DFT results

When MgNi<sub>4</sub>Sn<sub>6</sub> (I-42m, tetragonal) is calculated with r²SCAN, the G-modulus is 32.1 GPa, the elastic modulus (E) is 86.3 GPa, the Poisson's ratio is 0.34, the ρ<sub>calc</sub> is 7.69 g/cc, the K is 92.4 GPa and the elastic anisotropy index Aᵁ is 0.37.
We ran r2SCAN+U on CoMnTeO<sub>6</sub> (P4<sub>2</sub>nm, tetragonal) and found that its T<sub>C</sub> is 124 K, its molecular-field ordering temperature is 162 K, its Weiss temperature is 158 K, its magnon energy bandwidth is 51 meV, its spin-wave stiffness is 70 meV Å² and its exchange stiffness constant is 1.8 pJ/m.